First-principles data

PdMgF6 (R-3) by r2SCAN → rms displacement along one axis at 298 K (Mg) 0.090 Å, rms displacement along one axis at 298 K (Pd) 0.077 Å, rms displacement along one axis at 298 K (F) 0.109 Å